First-principles data

Ta2NbC3 (Immm), neutral niobium-site vacancy (V_{Nb}), 30-site supercell | DFT-PBE | mean outward NN displacement Δr around the defect 0.036 Å | max. displacement of host atoms 0.102 Å
CsRb (P4/mmm), neutral cesium-site vacancy (V_{Cs}), 32-site supercell | DFT-PBE | mean outward NN displacement Δr around the defect -0.105 Å | max. displacement of host atoms 0.289 Å
Hf3S4Se2 (P-3m1), neutral selenium antisite on the sulfur site (Se_{S}) (site 1 of 2), 36-site supercell | PBE+D3(BJ) | mean outward NN displacement Δr around the defect 0.031 Å | max. displacement of host atoms 0.037 Å
LaMn2Ge2 (I4/mmm), neutral La vacancy, 25-atom cell | DFT-PBE | mean outward NN displacement Δr around the defect -0.009 Å | max. displacement of host atoms 0.048 Å
AlBN2 (R3m), neutral B-on-Al antisite, 28-atom cell | DFT-r2SCAN | mean outward NN displacement Δr around the defect -0.185 Å | max. displacement of host atoms 0.188 Å
TiPtS4 (P-3m1), neutral platinum-site vacancy (V_{Pt}), 24-site supercell | PBE+D3(BJ) | mean outward NN displacement Δr around the defect -0.129 Å | max. displacement of host atoms 0.631 Å
Ge3Si3N8 (C2), neutral nitrogen-site vacancy (V_{N}) (site 4 of 4), 28-site supercell | DFT-PBEsol | mean outward NN displacement Δr around the defect -0.064 Å | max. displacement of host atoms 0.159 Å
NbWS4 (Pmma), neutral tungsten antisite on the niobium site (W_{Nb}), 24-site supercell | PBE+D3(BJ) | mean outward NN displacement Δr around the defect -0.034 Å | max. displacement of host atoms 0.037 Å
SrSe2 (I4/mcm), neutral strontium-site vacancy (V_{Sr}), 24-site supercell | DFT-PBEsol | mean outward NN displacement Δr around the defect -0.001 Å | max. displacement of host atoms 0.166 Å
Y2BiO2 (I4/mmm), neutral yttrium-site vacancy (V_{Y}), biaxial ε∥ = -0.75%, (001) plane in the ordered lattice's basis, cell size 25 atoms | DFT-PBEsol | mean outward NN displacement Δr around the defect 0.193 Å | max. displacement of host atoms 0.345 Å
SnPtS2Se2 (P3m1), neutral selenium antisite on the platinum site (Se_{Pt}), 24-site supercell | r²SCAN+D3(BJ) | mean outward NN displacement Δr around the defect 0.140 Å | max. displacement of host atoms 0.178 Å
SnPt3S4Se4 (P2/m), neutral S vacancy (site 2 of 2), 24-atom cell | rVV10 | mean outward NN displacement Δr around the defect 0.040 Å | max. displacement of host atoms 0.135 Å
Na2TaNbO6 (R-3), neutral sodium antisite on the tantalum site (Na_{Ta}), 40-site supercell | DFT-PBEsol | mean outward NN displacement Δr around the defect 0.152 Å | max. displacement of host atoms 0.343 Å
Nb2S3Se (P3m1), neutral selenium antisite on the sulfur site (Se_{S}) (site 1 of 3), 24-site supercell | PBE+D3(BJ) | mean outward NN displacement Δr around the defect 0.070 Å | max. displacement of host atoms 0.072 Å
Ga2Al3Sb5 (Imm2), neutral antimony-site vacancy (V_{Sb}) (next to 1 Al and 3 Ga), 30-site supercell | DFT-r2SCAN | mean outward NN displacement Δr around the defect -0.321 Å | max. displacement of host atoms 0.822 Å
MoNbS4 (P-6m2), neutral sulfur-site vacancy (V_{S}) (next to 3 Nb), 24-site supercell | PBE+D3(BJ) | mean outward NN displacement Δr around the defect 0.126 Å | max. displacement of host atoms 0.271 Å
KScSTe (R3m), neutral potassium-site vacancy (V_{K}), 28-site supercell | DFT-PBE | mean outward NN displacement Δr around the defect 0.006 Å | max. displacement of host atoms 0.116 Å
LiMg2Ga (Fm-3m), neutral lithium antisite on the gallium site (Li_{Ga}), 32-site supercell | DFT (LDA) | mean outward NN displacement Δr around the defect -0.024 Å | max. displacement of host atoms 0.024 Å
Ga2AlAs3 (P3m1), neutral As-on-Ga antisite (site 2 of 2), under +3% of biaxial strain in the (0001) plane ({111} on the underlying cubic axes), 24-atom cell | DFT-PBEsol | mean outward NN displacement Δr around the defect 0.087 Å | max. displacement of host atoms 0.120 Å
Li2TaNbO6 (R3), neutral tantalum-site vacancy (V_{Ta}), 40-site supercell | DFT-PBE | mean outward NN displacement Δr around the defect 0.312 Å | max. displacement of host atoms 0.684 Å
Cd2HgS3 (I-4m2), neutral mercury-site vacancy (V_{Hg}), +1% biaxial strain in the (001) plane, 30-atom supercell | DFT-PBEsol | mean outward NN displacement Δr around the defect -0.147 Å | max. displacement of host atoms 0.162 Å
InGaAlAs3 (P3m1), neutral indium antisite on the arsenic site (In_{As}) (next to 1 Al and 3 In), 24-site supercell | DFT-PBE | mean outward NN displacement Δr around the defect 0.131 Å | max. displacement of host atoms 0.314 Å
AgCu5Sn2 (Pmm2), neutral Cu vacancy (site 3 of 3), 32-atom cell | DFT-r2SCAN | mean outward NN displacement Δr around the defect -0.014 Å | max. displacement of host atoms 0.364 Å
Nb4C2PS (P-6m2), neutral sulfur antisite on the phosphorus site (S_{P}), +2.4% biaxial strain in the (0001) plane, 32-atom supercell | DFT-PBE | mean outward NN displacement Δr around the defect 0.032 Å | max. displacement of host atoms 0.034 Å